ordered Al2Te1.5S1.5 (Cm) was studied in DFT-PBEsol, where its mixing energy relative to Al2S3 and Al2Te3 in the I41md structure equals -24.94 meV per atom.